a free-standing (100) film of 6 cation layers cut from polar orthorhombic (Pca21) ZrO2, polar axis c, 1×2 cell, bare, doped with 1 Hf for Zr per 51 Å² cell, dopants in the second cation layer by r2SCAN on r2SCAN+rVV10 geometries (remark: the same calculation in r2SCAN+rVV10 missed its lab check; the doped film is only metastable; the doped film is only metastable with the dopants in the middle) -> segregation energy from the film's middle (negative if favorable) 0.011 eV per Hf